DFT results

Bi diffusion along the Σ11 (113)[1-10] symmetric tilt grain boundary in fcc Ir by r2SCAN (remark: this method missed its lab check) → energy of the segregated solute minus that at its most stable site in bulk Ir -0.97 eV